{"formula": "gaseous CHBr3", "case": "name: tribromomethane", "xc": "binary-encounter-Bethe (BEB) theory on Hartree-Fock orbitals with an ωB97M-V threshold", "remark": "this method missed its lab check", "peak value of the total electron ionisation cross-section Q_ion [Å²]": 13.6}
{"formula": "the reaction MoO2Br2* → MoO2Br* + Br* on Mo(110) precovered with 14.3 Al per nm²", "case": "1.12 nm² cell", "xc": "rev-vdW-DF2", "transition-state Mo–Br bond length for the bond being broken [angstrom]": 3.09, "imaginary frequency of the transition state (magnitude, rigid slab) [cm-1]": 29, "q_ads(TS), net Bader charge [e]": -3.88, "ZPE(TS) − ZPE(reactant state) [eV]": -0.01}